TaRhZn in P4/nmm, compare: mixture
functional: BEEF-vdW against the same mixture relaxed again
energy in BEEF-vdW above the mixture of its competing phases: -22 meV per atom

Ta5C3 in Cm, compare: mixture
functional: BEEF-vdW against the same mixture relaxed again
energy in BEEF-vdW above the mixture of its competing phases: -4 meV per atom

Rh3F4 in P-3, compare: mixture
functional: BEEF-vdW against the same mixture relaxed again
energy in BEEF-vdW above the mixture of its competing phases: 134 meV per atom

Li3(B2H7)(BH4)2 in Cmmm, compare: mixture
functional: BEEF-vdW against the same mixture relaxed again
energy in BEEF-vdW above the mixture of its competing phases: 35 meV per atom

FeCoGe2 in P6/mmm, compare: mixture
functional: BEEF-vdW against the same mixture relaxed again
energy in BEEF-vdW above the mixture of its competing phases: 2 meV per atom

SrLa2NiTe5 in Cm, compare: mixture
functional: BEEF-vdW against the same mixture relaxed again
energy in BEEF-vdW above the mixture of its competing phases: 114 meV per atom

Ta3B in Pmmn, compare: mixture
functional: BEEF-vdW against the same mixture relaxed again
energy in BEEF-vdW above the mixture of its competing phases: 16 meV per atom

WRuIr2Pt in P21/m, compare: mixture
functional: BEEF-vdW against the same mixture relaxed again
energy in BEEF-vdW above the mixture of its competing phases: 94 meV per atom

ScNi4Si3 in Pmmn, compare: mixture
functional: BEEF-vdW against the same mixture relaxed again
energy in BEEF-vdW above the mixture of its competing phases: 3 meV per atom

LaTa5N4 in C2/m, compare: mixture
functional: BEEF-vdW against the same mixture relaxed again
energy in BEEF-vdW above the mixture of its competing phases: 57 meV per atom

TaMo2C2 in P-3m1, compare: mixture
functional: BEEF-vdW against the same mixture relaxed again
energy in BEEF-vdW above the mixture of its competing phases: 2 meV per atom

Hf3Si5 in Cmcm, compare: mixture
functional: BEEF-vdW against the same mixture relaxed again
energy in BEEF-vdW above the mixture of its competing phases: 1 meV per atom

TaMo4C in I4/mmm, compare: mixture
functional: BEEF-vdW against the same mixture relaxed again
energy in BEEF-vdW above the mixture of its competing phases: -6 meV per atom

Zr4W4Re5 in C2/m, compare: mixture
functional: BEEF-vdW against the same mixture relaxed again
energy in BEEF-vdW above the mixture of its competing phases: 33 meV per atom

GeIr2O6 in P21/c, compare: mixture
functional: BEEF-vdW against the same mixture relaxed again
energy in BEEF-vdW above the mixture of its competing phases: 9 meV per atom